Crystal  Space group  System  Method  Remark  Result
HF-modified (0.9 nm⁻²) reconstructed a-Si3N4 surface with NH2 and NH  -  recoil ejection of SiF from the surface, SiF launched as a whole along the outward normal, its Si having 3 bonds to surface N and lying 2.60 Å below the outermost atom, 1.16 nm² surface cell, T = 0 K  r²SCAN+rVV10 on r²SCAN geometries  not checked against measurements; a learned potential made the glass  unrelaxed removal energy of neutral SiF (all atoms fixed) 12.87 eV
hydroxylated (101) face of α-cristobalite SiO2 with 4.9 OH nm⁻² present as single silanols  -  band of the O-H stretch of weakly hydrogen-bonded OH bonded to Si (the lower in wavenumber of 2 such; one mode per cell) at the reacting site after the step O-Hf(C5H5)(OH)2* + H2O → O-Hf(OH)3* + CpH (earlier: HfCp(NMe2)3 binds at O-H and loses NMe2 as HNMe2, then H2O replaces the grafted group's NMe2 with OH, releasing HNMe2 (twice)), simulation cell of 1.6 nm²  PBEsol  such values missed their lab check in r2SCAN+rVV10; the product may have lower forms  wave number (harmonic) 3517 cm^-1
theta-Al2O3  C2/m  Hf on Al's site next to Si on Al's site, charge -2, Cs symmetry, atom: the defect's Si, with 4 O as neighbours  PBEsol at r²SCAN's lattice  -  largest wavenumber from the one-atom partial Hessian (rest of the lattice frozen) 512 cm^-1
bulk CdF2  Fm-3m  etch reaction CdF2(s) + CO(g) → CdF2(CO)(g)  HSE06-D3(BJ)//r²SCAN+rVV10  only r2SCAN+rVV10 has a lab check's verdict  energy of the overall reaction per atom removed 2.74 eV
bare (110)-oriented tungsten surface  -  Si atom (in SiH2; bonded to 2 H, and to 3 W of the surface) of reacted SiH3Cl (split into SiH3 (on W) and Cl (on W)), surface coverage 0.88 nm⁻²  RPBE ΔSCF on r²SCAN+rVV10 geometries  its lab check passed, but had no case like this; other products may be lower  Si 2p3/2 binding energy (referenced to the Fermi level, calibrated to one measured line) 99.82 eV
Si dangling bond with two Si and one O back bonds near the Si(001)/HfSiO4 interface  -  0.6 Å into the Si from interface 2, the lower (001) face of Si against HfSiO4, total charge 0, reaction: Si• + HCl → Si-Cl + H  r2SCAN  one path at one site in one model; the released atom ends up bonded, not free; an end point may not be fully relaxed; the path dips below its end; not checked against measurements  energy change from the isolated neutral dangling bond and gaseous HCl to the final state 0.31 eV
the reaction Al(dmap)I* → AlI* + dmap* on Al-terminated Ni2Al3(10-11)  -  dmap: 1-dimethylamino-2-propoxide  RPBE//rev-vdW-DF2  DFT didn't follow the whole path  Ea from the adsorbed reactant 0.74 eV
amorphous Ta2O5 with 4.7 OH per nm²  -  C atom (in C6H16HfN2; bonded to 2 H, N and C; one of 2 alike) of the adsorbed product of the step O-H* + O-Hf(NEtMe)3* → (O)2Hf(NEtMe)2* + HNEtMe (earlier: Hf(NEtMe)4 binds at O-H and loses NEtMe as HNEtMe), coverage 0.79 per nm²  r²SCAN ΔSCF on r²SCAN+rVV10 geometries  not checked against measurements; one small patch, and a learned potential made the glass; the surface is metastable, as it has a lower form; the product may have lower forms  C 1s CLS relative to C bonded to 2 H, one N and one C in an isolated Hf(NEtMe)4 molecule -0.45 eV; initial-state component of the C 1s CLS relative to C bonded to 2 H, N and C in gaseous TEMAH 0.22 eV; core-hole screening contribution to the C 1s BE shift, referenced to C bonded to 2 H, N and C in gaseous tetrakis(ethylmethylamino)hafnium -0.67 eV
bare (111)-oriented iridium surface  -  ordered monolayer of the phosphonic acid C11H23O3P (R-PO(OH)2 → RPO3H* + ½ H2, R = undec-10-enyl)  r²SCAN+rVV10 on rev-vdW-DF2 geometries  this kind of calculation missed its lab check  surface coverage that minimizes the energy per molecule (out of 3.93, 4.49 and 5.24) 4.49 molecules/nm²
amorphous In-Ga oxide (In:Ga = 1:2)  -  O atom (bonded to 1 In and 3 Ga at 1.91 to 2.32 Å), defect-free, quenched sample 7  LAK on r²SCAN geometries  such values missed their lab check; a learned potential made the glass  ¹⁷O NMR quadrupolar coupling parameter C_Q 2.86 MHz
Si at the C site near the interface of nitrided SiO2 over 4H-SiC(11-20)  -  2.1 Å past interface 2 into 4H-SiC, position bonded to 4 silicon atoms  HSE06  one site in one model  net spin moment, q = +1 1 μ_B; d_min of the Si atom (bond to Si, q = +1) 2.165 Å; IAO partial charge on Si (charge state +1) -0.16 e; Hirshfeld spin on the main spin-bearing atom, Si, q = +1 0.28 μ_B
beta-gallia  -  defect pair of a N-on-O substitution and a Ti-on-Ga substitution (NO–TiGa), defect charge 0, 3-fold O site (O–Ga 1.84–1.94 Å) and 6-fold Ga site (Ga–O 1.94–2.07 Å)  r2SCAN  such values missed their lab check  initial-state EB(defective) − EB(pristine) for O 1s, averaged over 2 atoms 3.6 Å from the defect center -0.07 eV; initial-state EB(defective) − EB(pristine) for O 1s, averaged over 2 atoms 3.7 Å from the defect center -0.07 eV
reaction HI* → H* + I* on Ru(0001) precovered with 2.5 acac per nm²  -  1.59 nm² cell, acac: acetylacetonate  RPBE//rev-vdW-DF2  an adsorbed state may be short-lived; only a state on top of the layer, and a chemisorbed one may have been missed; the layer rearranges into a higher form than its reference, and a lower one may exist; a lower path, on which other bonds change too, may exist; the saddle is mainly another motion than the bond's breaking  Ea from the adsorbed reactant 0.81 eV
monoclinic hafnium dioxide  P21/c  defect pair of a Sn-on-Hf substitution and H at an interstitial site (Sn(Hf)–H(i)), spin magnetic moments of 0 and 1 μB in charge states -1 and -2, respectively, metastable in charge state -2  DD-r²SCAN  one charge is never the lowest (negative U); the pair isn't bound at some charges  trap level Et − Ev (−/2−) 5.78 eV; trap depth Ec − Et (−/2−) 0.80 eV
rutile GeO2  P42/mnm  Al on Ge's site next to Si on Ge's site, charge -1, atom: Si with 6 O at 1.76 to 1.85 Å, part of the defect  HSE06 ΔSCF on r²SCAN geometries  such values missed their lab check; the frozen core may make Si's shifts 10 to 20% too large  ΔEB(Si 2p) relative to Si_Ge (q = 0) -0.45 eV
silicon-I  -  defect pair of Au on a lattice site and In on a lattice site (AuSi–InSi), charge 0, spin 1, about C3v symmetry, nucleus: Si with 3 Si at 2.34 to 2.36 Å and 1 Au at 2.40 Å, 2.4 Å from the atom with the most spin, mean of 3 alike  HSE06  the ground state is unsure; the isotropic part lacks core polarization  ²⁹Si Fermi contact term -36.8 MHz; ²⁹Si anisotropic hyperfine parameter b (with A∥ = a + 2b) -15.1 MHz